{"formula": "Ba3W2O9", "sg": "R-3c", "case": "interstitial H, in the growth that favours it most", "xc": "r2SCAN with HSE06 band edges", "formation energy at the VBM for charge state +1 [eV]": -2.08, "formation energy at the VBM for charge state -1 [eV]": 5.59}
{"formula": "monoclinic Sc₅S₆", "sg": "C2/m", "case": "Cu at infinite dilution", "xc": "r2SCAN", "remark": "it replaces Sc", "solution energy referenced to the solute chemical potential at saturation [eV]": 1.15, "ΔV [Å³ per solute atom]": 4.0}
{"formula": "AlB2-type scandium diboride", "case": "Si at infinite dilution", "xc": "r2SCAN", "remark": "it replaces B", "solution energy referenced to the solute chemical potential at saturation [eV]": 0.64, "ΔV [Å³ per solute atom]": 9.4, "binding energy Eb of the most strongly bound adjacent solute–vacancy pair [eV]": 0.45}
{"formula": "MgTa2N4", "sg": "Cmcm", "case": "(100) surface, ending in 0.5 N (out of MgTa2N4) over MgTa2N3.5 (out of MgTa2N4) and MgTa2N4", "xc": "r2SCAN", "displacement of surface nitrogen atoms away from the middle of the slab [angstrom]": -0.18}
{"formula": "tetragonal ScZn₂Sn", "sg": "P4/mmm", "case": "point defect v_Zn⁰, μ_Zn at the Zn-rich limit", "xc": "r2SCAN", "formation energy [eV]": 0.8}
{"formula": "(010)-oriented epsilon-iron sesquioxide surface", "case": "outermost layer O, subsurface a half-occupied layer of O and Fe", "xc": "r2SCAN+U", "calculated electronic band gap of the surface [eV]": 1.55}
{"formula": "trigonal carborundum", "sg": "P3m1", "case": "point defect Ti_Si, growth environment in which the defect forms most readily, lattice site 1b (1/3, 2/3, 0.6)", "xc": "r2SCAN with HSE06 band edges", "midgap formation energy [eV]": 2.35}
{"formula": "trigonal HfMnSb₂", "sg": "P3̄m1", "case": "Co at infinite dilution", "xc": "r2SCAN", "remark": "it replaces Mn; with a chemical potential of -0.35 eV for the replaced atom", "solution energy referenced to the solute's elemental chemical potential [eV]": 0.52}
{"formula": "V2Si", "sg": "Pnma", "case": "(100) surface, ending in Si over V", "xc": "r2SCAN", "displacement of surface silicon atoms away from the middle of the slab [angstrom]": 0.05}
{"formula": "CaV4O8", "sg": "Cm", "xc": "r2SCAN", "magnetic polarization J [T]": 0.50, "degree of spin polarisation at the Fermi energy [%]": 100}
{"formula": "K3OI", "sg": "Pm-3m", "case": "K vacancy", "xc": "r2SCAN+rVV10 with HSE06 band edges", "remark": "further charges may be stable", "emission bandwidth at 300 K for electron capture by a center of charge 0 [eV]": 0.42}
{"formula": "tetragonal Sr₂CuFeO₃S", "sg": "P4/nmm", "case": "point defect v_Cu⁰, μ_Cu at the Cu-rich limit", "xc": "r2SCAN", "defect formation energy (no ionic relaxation) [eV]": 0.23}
{"formula": "LaRh2B2C", "sg": "I4/mmm", "case": "(101) surface, ending in half a plane of La over Rh", "xc": "r2SCAN", "surface energy γ [J/m^2]": 1.9}
{"formula": "(110)-oriented orthorhombic Rh₃Te₂ surface", "sg": "Cmcm", "case": "outermost layer a half-occupied layer of Te, subsurface Te", "xc": "r2SCAN", "surface energy γ [J/m^2]": 0.7}
{"formula": "(331̄)-oriented monoclinic Mg₂HgTe₃ surface", "sg": "Cc", "case": "outermost layer Mg₂HgTe₃, subsurface Mg₂HgTe₃, from the bulk band edges", "xc": "HSE06", "ionization potential (IP) [eV]": 6.0}
{"formula": "Zn2SiO4-III", "sg": "Pnma", "case": "N on O's site, site 4c at 0.06 0.25 0.24, in the growth that favours it most", "xc": "r2SCAN with HSE06 band edges", "formation energy at the VBM for charge state +1 [eV]": 1.98, "formation energy at the VBM for charge state 0 [eV]": 2.15, "formation energy at the VBM for charge state -1 [eV]": 5.19}
{"formula": "(100)-oriented cubic neptunium phosphide surface", "sg": "Fm3̄m", "case": "outermost layer NpP, subsurface NpP", "xc": "r2SCAN", "work function Φ [eV]": 3.4}
{"formula": "tetragonal cadmium diphosphide", "case": "point defect v_Cd", "xc": "r2SCAN with HSE06 band edges", "remark": "further charges may be stable", "(−1/−2) double acceptor level above the valence band [eV]": 0.84, "(−1/−2) double acceptor level below the conduction band [eV]": 1.30}
{"formula": "rhombohedral IGZO", "sg": "R3m", "case": "point defect Oᵢ", "xc": "r2SCAN with HSE06 band edges", "no-phonon line energy for electron trapping by the defect in charge state +1 [eV]": 1.78, "reorganization energy for electron capture by the q = +1 defect [eV]": 0.88, "average phonon energy for electron capture in charge state +1 [meV]": 86, "HR factor S, lower limit (e⁻ capture, charge state +1)": 10.3, "classical barrier height Eb for radiationless electron capture at defect charge +1 [eV]": 0.23, "vertical emission energy for radiative electron capture by the +1 state [eV]": 0.90}
{"formula": "(111)-oriented L21 Ru₂MnGa surface", "case": "outermost layer a half-occupied layer of Ru, subsurface Ga and, on the other side, outermost layer a half-occupied layer of Ru, subsurface Mn", "xc": "r2SCAN", "mean surface energy γ [J/m^2]": 2.79, "mean surface stress (fxx + fyy)/2 (tension positive) [N/m]": 1.6}
{"formula": "rhombohedral barium titanium oxide", "case": "point defect Ru_Ti", "xc": "r2SCAN with HSE06 band edges", "emission linewidth at 300 K for hole capture by the 0 charge state [eV]": 0.61}
{"formula": "monoclinic SrTeSe₂", "sg": "Pm", "case": "point defect N_Se, 2c site at fractional coordinates (-0.01, 0.25, 0.65), growth optimized for forming this defect", "xc": "r2SCAN+rVV10 with HSE06 band edges", "midgap formation energy [eV]": 3.42}
{"formula": "(010)-oriented triclinic C₂₀H₂₄N₂O₁₄Rb₂ surface", "sg": "P1̄", "case": "outermost layer H, subsurface 2 H", "xc": "r2SCAN+rVV10", "occupied surface-state level above the bulk VBM [eV]": 0.23, "tensile surface stress τ averaged over in-plane directions [N/m]": 0.0}
{"formula": "BaZn2Si2O7", "sg": "Cmcm", "case": "Ba on Zn's site", "xc": "r2SCAN with HSE06 band edges", "(+1/0) donor level above the valence band [eV]": 0.70, "(+1/0) donor level below the conduction band [eV]": 4.57}
{"formula": "beta-sodium metagallate", "case": "point defect v_Ga", "xc": "r2SCAN with HSE06 band edges", "remark": "further charges may be stable", "(0/−2) transition level above the valence band [eV]": 3.09, "(0/−2) transition level below the conduction band [eV]": 1.57, "(−2/−3) triple acceptor level above the valence band [eV]": 4.00, "(−2/−3) triple acceptor level below the conduction band [eV]": 0.66}
{"formula": "monoclinic hafnium dioxide", "case": "vacancy-assisted diffusion of substitutional Ta on Hf sites, q=-3", "xc": "RPA+ on r2SCAN's orbitals", "remark": "this method missed its lab check", "activation energy for migration along [0 0 1] [eV]": 3.56}
{"formula": "(101)-oriented orthorhombic SrPtIn surface", "sg": "Pnma", "case": "outermost layer SrPt, subsurface Sr", "xc": "r2SCAN", "tensile surface stress τ averaged over in-plane directions [N/m]": 0.8}
{"formula": "Mn2CoSn", "sg": "Imm2", "case": "(011) surface, ending in half a plane of Mn over Mn and Co", "xc": "r2SCAN", "work function Φ [eV]": 3.7}
{"formula": "GdH2", "sg": "Fm-3m", "case": "(111) surface, ending in H over Gd", "xc": "r2SCAN", "surface energy γ [J/m^2]": 0.8}
{"formula": "(101)-oriented chalcopyrite zinc germanium diarsenide surface", "sg": "I4̄2d", "case": "outermost layer a half-occupied layer of As, subsurface Zn, As and Ge", "xc": "r2SCAN", "surface energy γ [J/m^2]": 0.8}
{"formula": "tetragonal holmium orthoarsenate", "sg": "I4₁/amd", "case": "point defect Hoᵢ, growth conditions giving the lowest defect formation energy", "xc": "r2SCAN with HSE06 band edges", "formation energy at the VBM for charge state +3 [eV]": -4.40, "formation energy at the VBM for charge state +2 [eV]": -0.73, "formation energy at the VBM for charge state +1 [eV]": 1.49, "formation energy at the VBM for charge state 0 [eV]": 5.96, "formation energy at the VBM for charge state -1 [eV]": 10.22}
{"formula": "tetragonal MgBeSn₂P₄", "sg": "I4̄", "case": "point defect Fe_Sn, Wyck. 2b, frac. coords. 0 0 0.5", "xc": "r2SCAN with HSE06 band edges", "(+1/0) donor level above the valence band [eV]": 0.28, "(+1/0) donor level below the conduction band [eV]": 1.60, "(0/−1) acceptor level above the valence band [eV]": 0.63, "(0/−1) acceptor level below the conduction band [eV]": 1.24, "(−1/−2) double acceptor level above the valence band [eV]": 1.55, "(−1/−2) double acceptor level below the conduction band [eV]": 0.33}